Q: What does r2SCAN+rVV10 give for C1 Y1 in Pna21, orthorhombic (remark: the magnetic order is undecided)?
A: The largest local moment is 0.02 μB, the saturation magnetization is 0.01 T and the abs(P(EF)) is 20 %.

Q: What does r2SCAN+rVV10 give for Cr1 Ga1 Mo1 Te4 in P-1, triclinic?
A: The largest local moment is 3.16 μB, the saturation magnetization is 0.00 T, the abs(P(EF)) is 0.00 % and the energy by which FM order is favored over the best competing order is -11 meV per magnetic atom.

Q: What does r2SCAN give for Ge1 O5 Ru2 in Pmn21, orthorhombic?
A: The largest local moment is 0.99 μB, the saturation magnetization is 0.05 T and the abs(P(EF)) is 14 %.

Task: estimate the r2SCAN+U result for Ni1 O5 Sc2 in P21/m, monoclinic.
Answer: largest local moment 1.17 μB, saturation magnetization 0.00 T and energy by which FM order is favored over the best competing order -52 meV per magnetic atom

Task: estimate the r2SCAN result for Cu4 O3 Sr1 in Pmmm, orthorhombic.
Answer: largest local moment 0.51 μB, saturation magnetization 0.00 T, abs(P(EF)) 0.00 % and energy by which FM order is favored over the best competing order -104 meV per magnetic atom

Q: What does r2SCAN give for Cu3 O5 Si1 in P21/m, monoclinic (remark: the magnetic order is undecided)?
A: The largest local moment is 0.64 μB, the saturation magnetization is 0.00 T and the energy by which FM order is favored over the best competing order is -26 meV per magnetic atom.

Task: estimate the r2SCAN+rVV10 result for S7 Ti1 V2 in Pmmn, orthorhombic (remark: the magnetic order is undecided).
Answer: largest local moment 1.03 μB, saturation magnetization 0.13 T, abs(P(EF)) 84 % and energy by which FM order is favored over the best competing order 3 meV per magnetic atom

Q: What does r2SCAN give for Mo11 N16 Ni4 in P3m1, trigonal (remark: the magnetic order is undecided)?
A: The largest local moment is 1.30 μB, the saturation magnetization is 0.09 T, the abs(P(EF)) is 14 % and the energy by which FM order is favored over the best competing order is -38 meV per magnetic atom.

Task: estimate the r2SCAN+U result for Mg1 Mo1 O3 in Pnma, orthorhombic.
Answer: largest local moment 1.13 μB, saturation magnetization 0.00 T and energy by which FM order is favored over the best competing order -10 meV per magnetic atom

Task: estimate the r2SCAN result for NaY2RuO6 in P21/c.
Answer: largest local moment 1.59 μB, saturation magnetization 0.00 T and energy by which FM order is favored over the best competing order -13 meV per magnetic atom

Task: estimate the r2SCAN result for Ba1 Sb2 V2 in Pm, monoclinic.
Answer: largest local moment 1.92 μB, saturation magnetization 0.00 T and abs(P(EF)) 1 %

Q: What does r2SCAN give for Co2 Zn3 in P4132, cubic?
A: The largest local moment is 1.68 μB, the saturation magnetization is 0.59 T, the abs(P(EF)) is 30 % and the energy by which FM order is favored over the best competing order is 70 meV per magnetic atom.

Q: What does r2SCAN give for Ba1 Te4 Ti2 in C2/m, monoclinic (remark: the magnetic order is undecided)?
A: The largest local moment is 0.93 μB, the saturation magnetization is 0.10 T, the abs(P(EF)) is 100 % and the energy by which FM order is favored over the best competing order is 1 meV per magnetic atom.

Task: estimate the r2SCAN result for Co1 Fe3 Si4 in R3, rhombohedral.
Answer: largest local moment 1.14 μB, saturation magnetization 0.43 T, abs(P(EF)) 71 % and energy by which FM order is favored over the best competing order 29 meV per magnetic atom

Task: estimate the r2SCAN+rVV10 result for CoNi2P in P-4 (remark: the magnetic order is undecided).
Answer: largest local moment 1.72 μB, saturation magnetization 0.22 T, abs(P(EF)) 10 % and energy by which FM order is favored over the best competing order -2 meV per magnetic atom

Q: What does r2SCAN give for As12 Ba3 Co4 Fe8 K3 in Cmmm, orthorhombic?
A: The largest local moment is 2.83 μB, the saturation magnetization is 0.00 T and the abs(P(EF)) is 0.00 %.